Crystal & Case & Theory & Remark & Result \\
\hline
chlorine transfer from cyclo[CH(SiCl$_{2}$)CHCHCHCH]* to the mixed Mo–Si-terminated tetragonal MoSi$_{2}$(110) surface, giving cyclo[CH(SiCl)CHCHCHCH]* + Cl* & - & optB88-vdW//rev-vdW-DF2 & the same calculation in rev-vdW-DF2 missed its lab check & transition-state energy relative to the adsorbed reactant 0.04 eV \\
one sulfur atom on free-standing monolayer hexagonal BN with a 21.8° tilt boundary made of pentagons and heptagons, with B–B bonds & relaxed defect asymmetric between its two sides, one designated the upper & r2SCAN+rVV10 & r2SCAN+rVV10 missed the one such barrier measured; bonds of the sheet break open & energy at the translocation transition state referenced to the gas-phase atom 1.26 eV; energy at the highest point of the path through the sheet, relative to an adatom on the pristine sheet 2.01 eV \\
amorphous 3:2:1 indium-gallium-zinc oxide & O atom (bonded to 1 In, 1 Ga and 1 Zn; 3.90 Å from the defect) at interstitial H (charge +1; as a hydroxyl; nearest metals In at 2.4 Å, In at 2.6 Å, Ga at 3.0 Å, In at 3.1 Å and In at 3.3 Å) & r2SCAN & such values missed their lab check; a learned potential made the glass & electric quadrupole coupling constant C_Q of the O-17 nucleus 4.39 MHz; EFG asymmetry parameter η 0.62 \\
amorphous Ga-Zn-O with Ga:Zn = 1:5 & Ga atom (bonded to 5 O; 2.75 Å from the defect) at an O vacancy holding two H (charge +2; as one H on metal and a hydroxyl; the missing O was bonded to 4 Zn; nearest metals Zn at 1.9 Å, Zn at 2.0 Å, Zn at 2.4 Å, Zn at 2.7 Å and Zn at 3.5 Å) & r2SCAN & such values missed their lab check; a learned potential made the glass & ⁷¹Ga quadrupolar coupling constant C_Q 14.8 MHz; EFG asymmetry parameter η 0.88 \\
reaction Rh(EtCp)(cod)* → Rh(cyclo[CCH2CH2CHCHCH2CH2CH])(EtCp)* + H* on Rh(211) precovered with 1.1 (EtCp) per nm² & 1.78 nm² cell, cod: 1,5-cyclooctadiene & RPBE//rev-vdW-DF2 & DFT didn't follow the whole path & apparent activation energy relative to the gas-phase reactant 2.05 eV \\
amorphous InGaZnO4 of low density (5.53 g/cm³) & O atom (neighbours Ga at 1.82 Å (which has 4 O), In at 2.04 Å (5 O), In at 2.26 Å (4 O); 3.21 Å from the defect) at an O vacancy (charge 0; the missing O was bonded to 2 In and 1 Ga; nearest metals In at 1.9 Å, In at 2.0 Å, Ga at 2.9 Å, Zn at 3.9 Å and Zn at 4.0 Å), 1 eV broadening, energy scale calibrated to ZnO's measured peak & r2SCAN with a full core hole & such values missed their lab check; a learned potential made the glass & O K-edge onset energy (σ = 0.25 Mb) 531.35 eV; O K-edge XAS centroid (528–548 eV) 538.54 eV; E$_{peak}$ (O K-edge XAS, peak 1 of 3) 534.6 eV; absorption peak position E$_{peak}$ at the O K edge (peak 2 of 3) 536.7 eV; O K-edge absorption peak energy (3rd of 3 peaks) 544.3 eV \\
polar orthorhombic Hf$_{0.5}$Zr$_{0.5}$O$_{2}$(111) thin film (space group Pca2_1) with rhodium (111) top and bottom electrodes shorted together & 6 cation planes thick, ordered alloy, fcc Rh strained to fit the film, abrupt single-domain model, polarization counted from cubic fluorite, with 1/2 H added for each outermost cation at its top interface, polarized toward the top interface & RPBE on r2SCAN+rVV10 geometries & the same calculation in HSE06 missed its lab check & conduction-band offset from the electrode Fermi level (P away from the interface) 1.86 eV; conduction-band offset from the electrode Fermi level (P toward the interface) 1.95 eV; p-type Schottky barrier with polarisation pointing away from the interface 2.28 eV; hole Schottky barrier height with polarization pointing toward the interface 2.19 eV \\
bare amorphous HfO2 & C atom (bonded to 3 H and O) of intact adsorbed MeOH, coverage 0.84 per nm² & PBEsol ΔSCF on r2SCAN+rVV10 geometries & its lab check passed, but had no case like this; one small patch, and a learned potential made the glass; at best metastable, as a reacted form is lower & BE(C 1s) relative to E$_{vac}$ of the surface prior to adsorption (single-line experimental calibration) 292.05 eV \\